Computed values

Mn-Au compound MnAu6 (P4/mmm, No. 123)
functional: r²SCAN
modulus of elasticity in shear: 28.9 GPa
Young's modulus of elasticity: 80.5 GPa
Poisson ratio: 0.39
crystal density: 15.8 g/cm³
bulk modulus of elasticity: 127 GPa
universal anisotropy index A^U: 1.3

Ca-Ir-Pd-Ga compound CaIrPdGa2 (P4/nmm, No. 129)
functional: r²SCAN
volume per atom: 18 Å3/atom